Calculated properties

Crystal & Case & Functional & Remark & Result \\
\hline
the gas-phase dissociative ionization e⁻ + SiO(OH) → Si(OH) + O⁺ + 2 e⁻ & - & PBE0-D3(BJ)//ωB97X-D3(BJ) & not checked against measurements & thermochemical threshold energy at 0 K 19.41 eV \\
clean W(110) & reaction MoCl5 → MoCl4* + Cl* at a full inhibitor layer of (dimethylamino)dimethyl(octyl)silane (bound by SiMe2(nOct)(NMe2) → SiC11H26N* + CH3*; 1.3 per nm²), less one molecule per cell,, surface cell area 1.48 nm² & optB88-vdW//r2SCAN+rVV10 & not checked against measurements; from a constrained structure, not a true saddle; other bonds change too; the inhibitors move aside, over an unknown barrier & transition-state energy (relative to the separated reactants) -5.81 eV; activation barrier (from the adsorbed state) 0.58 eV; shift of the transition-state energy by the inhibitor (inhibited less uninhibited surface, each at its best site) 0.19 eV \\
supported Mo_6 cluster on NH$_{2}$- and NH-covered β-Si$_{3}$N$_{4}$(10-10) (4.5 and 4.5 per nm², respectively) & most stable flat-lying geometry & r2SCAN+rVV10 & a lower flat form between the capping groups may have been missed & shortest Mo-Mo distance within the cluster 2.14 Å; shortest distance to a surface N atom 2.26 Å; net Bader charge on the cluster 0.14 e; net Hirshfeld spin moment on the cluster 0.1 μB; adhesion energy against the free cluster frozen in this shape (positive if bound) 3.86 eV \\
Ir(CH$_{2}$CHCH$_{2}$)(a) → Ir(a) + CH$_{2}$CHCH$_{2}$(a) on the IrAl(110) surface terminated by both Al and Ir & - & RPBE//rev-vdW-DF2 & DFT didn't follow the whole path & activation barrier from the adsorbed reactant 1.87 eV \\
gas-phase dissociation AlMeI2⁺ → AlI2⁺ + CH3 & - & ωB97M-V//ωB97X-D3(BJ) & not checked against measurements & dissociation energy at 0 K 1.52 eV \\
lone Mo ad-atom on Au(100) & - & PBEsol & the same calculation in r2SCAN+rVV10 missed its lab check on metal adatoms; the adatom is metastable, as it's lower once it enters or rearranges the surface; functionals disagree on its spin & adsorption energy from the free atom (negative if bound) -3.653 eV \\
TaN (10-13) twin boundary (WC type) & - & r²SCAN & not checked against measurements & grain boundary energy 2.235 J/m²; excess volume per area 0.31 Å \\
O vacancy holding two H in amorphous In-Ga-Zn oxide (In:Ga:Zn = 2:1:1) & mean over sites, Fermi level at the conduction band minimum, against ½O$_{2}$ and ½H$_{2}$ & DD-PBE0 & a learned potential made the glass; not checked against measurements & formation energy (charge +2) 3.41 eV; formation energy (charge 0) 3.96 eV \\
amorphous multicomponent oxide with In, Ga and Zn cations in a mole ratio of 1:1:4 & Zn atom (bonded to 4 O; 2.95 Å from the defect) at an O vacancy holding one H (charge -1; as H on metal; the missing O was bonded to 4 Zn; nearest metals Zn at 1.9 Å, Zn at 2.1 Å, Zn at 2.1 Å, Zn at 2.8 Å and Zn at 3.0 Å) & r²SCAN & such values missed their lab check; a learned potential made the glass; it may ionize in a larger cell; metals trap two of the electrons, and in HSE06 such forms are almost never as stable as charge +1 & quadrupole coupling C_Q of ⁶⁷Zn -13.3 MHz; field-gradient asymmetry η 0.59 \\
F⁻-assisted Si–Ge bond oxidation by H$_{2}$O$_{2}$ in water for the SiH$_{2}$(GeH$_{3}$)-GeH$_{3}$ cluster model of SiGe & 3 additional explicit water molecules, 1 M preassociated etchant, stepwise oxidation & B3LYP-D4/C-PCM & this method missed its lab check; ωB97M-V's barriers for Ge and SiGe are far above those from measured etch rates & Gibbs energy rise at 25 °C (between the two points that set ωB97M-V's barrier) 102.9 kJ/mol \\
CHOH on CH/Ir(111) at a precoverage of 7.8 CH/nm² & supercell area of 1.03 nm² & optB88-vdW//rev-vdW-DF2 & the same calculation in rev-vdW-DF2 missed its lab check on clean surfaces & formation energy (against CH4(g), H2O(g) and H2(g)) 1.28 eV; change in adsorption energy from the clean surface (positive if weaker) 0.36 eV \\
amorphous Ga-Zn oxide (Ga:Zn = 2:1) & nearest metal to an H on metal at an O vacancy holding one H (charge +1) & LAK on r2SCAN geometries & such values missed their lab check; a learned potential made the glass; some sites include a lasting rearrangement of the glass & size of the quadrupole coupling C_Q of ⁷¹Ga (mean over 6 sites where that is Ga) 18.8 MHz; size of the quadrupole coupling C_Q of ⁷¹Ga (lowest of 6 sites where that is Ga) 14.1 MHz; size of the quadrupole coupling C_Q of ⁷¹Ga (highest of 6 sites where that is Ga) 21.1 MHz; scatter (1σ) of the size of the quadrupole coupling C_Q of ⁷¹Ga (over 6 sites where that is Ga) 2.7 MHz \\